Calculated properties

formula, system, functional, remark, "V_built-in (top-electrode minus bottom-electrode electron barrier, zero electric displacement) [V]"
wurtzite-phase Al₀.₆₇Sc₀.₃₃N (0001) layer between two grounded Ti-terminated TiN (111) contacts, "8 cation planes thick, ordered alloy with zigzag chains of the rarer cation, rock-salt TiN strained to fit the film, abrupt single-domain model, with Ru in place of the metal of the electrode's first plane at its top interface", TASK on r2SCAN+rVV10 geometries, "not checked against measurements; the electrode is strained by up to 5.6%; an electrode reconstructed; such voltages were far off in lab checks, mostly with the wrong sign", 0.64